Rb2Cd2OSeS [P-1] by PBEsol0 -> computed band gap 3.09 eV